{"compound": "ordered Ge0.25Si0.75", "space_group": "P-4m2", "system": "(100) plane strained biaxially by +2%", "method": "Tersoff (force field)", "E(ε) − E(0) [meV atom⁻¹]": 9.635, "mean in-plane normal stress in the tension-positive convention [GPa]": 3.632}
{"compound": "Pb2ZrHfO6", "space_group": "Fm-3m", "method": "PBEsol", "density [g/cm³]": 9.228, "average nearest-neighbour interatomic distance [angstrom]": 2.228, "lattice parameter a [angstrom]": 8.250, "average of the 6 shortest interatomic distances from the Hf site [angstrom]": 2.053}
{"compound": "Ga3AsSb2", "space_group": "I-4m2", "system": "+2.4% uniaxial strain along [001]", "method": "PBEsol", "lattice parameter a [angstrom]": 4.196, "cell parameter along the c axis [angstrom]": 18.26, "density [g/cm³]": 5.448, "average nearest-neighbour interatomic distance [angstrom]": 2.573, "d_min(Ga–first shell) [angstrom]": 2.515, "largest Ga–ligand distance in the first coordination shell [angstrom]": 2.634}
{"compound": "gallium tin oxide (Ga4SnO8)", "space_group": "C2/m", "method": "PBE0@PBE", "calculated smallest direct gap [eV]": 4.671}
{"compound": "indium gallium arsenide (In2GaAs3)", "space_group": "P63mc", "method": "LDA", "cell volume per atom [Å³/atom]": 25.8}
{"compound": "lead zirconium tin oxide (Pb3Zr2SnO9)", "space_group": "P4mm", "method": "PBE", "remark": "doubtful: it includes the strain energy of another functional's geometry", "ΔEf [eV/atom]": -2.02}
{"compound": "ordered Na0.5Li0.5TaO2", "space_group": "P-3m1", "method": "HSE06", "calculated smallest direct gap [eV]": 2.610}
{"compound": "zinc sulfide (ZnS)", "space_group": "R3m", "system": "+3% shear, axes [11-20] and [0001]", "method": "PBE", "average electron effective mass [mₑ]": 0.17, "lab value": "unstrained ZnS (phase not stated): electron mass 0.28 m_e (at Γ)"}
{"compound": "baddeleyite-type HfO2", "method": "r2SCAN", "remark": "without LO-TO splitting", "highest-frequency Γ mode without LO–TO splitting [cm^-1]": 770, "lab value": "highest zone-centre phonon 774 cm⁻¹ (monoclinic, highest Raman-active mode, Raman spectroscopy)"}
{"compound": "ordered Cd0.5Zn0.5O", "space_group": "P3m1", "method": "LDA", "polycrystalline shear modulus in the Voigt-Reuss-Hill approximation [GPa]": 24.68, "E_VRH [GPa]": 69.64, "C11 [GPa]": 155.8, "C12 [GPa]": 104.7, "C13 [GPa]": 111.2, "C33 [GPa]": 223.6}
{"compound": "GaS", "space_group": "Fm-3m", "method": "r2SCAN+rVV10", "density of electronic states g(E) within roughly 0.2 eV on either side of the Fermi level [states/eV per atom]": 0.398, "average Fermi velocity [10⁵ m/s]": 8.920, "relative energy E_rel (reference: P63/mmc structure) [meV atom⁻¹]": 317.1}
{"compound": "ordered HfSn0.5Si0.5O4", "space_group": "I-4m2", "system": "(001) plane strained biaxially by +3%", "method": "PBE", "cell volume per atom [Å³/atom]": 12.7}